Computed values

Si(110)-Cl surface, reaction H(g) + Cl* → HCl(g) (abstraction by a radical) at a surface Si atom, 1.25 nm² cell by transition-state theory on r2SCAN+rVV10 (remark: this method missed its lab check on barriers; includes the strain of a crowded layer) → log10 r (r in s⁻¹ per free site), from the gas phase at 1 Torr and 400 °C 5.1, log10 r (r in s⁻¹ per free site), from the gas phase at 1 Torr and 600 °C 5.3, log10 r (r in s⁻¹ per free site), from the gas phase at 1 Torr and 800 °C 5.4
α-cristobalite SiO₂(101) surface with 4.9 single silanol groups/nm², reaction O-H* + GeCl4 → O-GeCl3* + HCl (first ligand exchange), 1.63 nm² cell by transition-state theory on r2SCAN+rVV10 (remark: this method missed its lab check on barriers; a higher saddle may lie on the way) → log10 of the barrier-crossing rate in s⁻¹ per vacant site from the gas phase at 100 °C and 1 Torr -4.7, log10 of the barrier-crossing rate in s⁻¹ per vacant site from the gas phase at 200 °C and 1 Torr -3.5, log10 of the barrier-crossing rate in s⁻¹ per vacant site from the gas phase at 300 °C and 1 Torr -2.8, log10 of the barrier-crossing rate in s⁻¹ per vacant site from the gas phase at 400 °C and 1 Torr -2.2, log_10 k(100 °C) for barrier crossing by the adsorbed reactant (k in s⁻¹) 1.1, log_10 k(200 °C) for barrier crossing by the adsorbed reactant (k in s⁻¹) 3.3